According to ωB97M-V/SMD//B3LYP-D4, aqueous Si-O scission with the H₃PO₄/H₃O⁺ pair as the etchant (Si(OH)₂F-OSi(OH)₃ cluster for SiO₂) (3 further explicit waters, etchant at 1 mol/L, its parts already together, associative path) (remark: this method missed its lab check) has a free energy of the product complex with respect to the isolated reactants at 25 °C of 36.2 kJ/mol.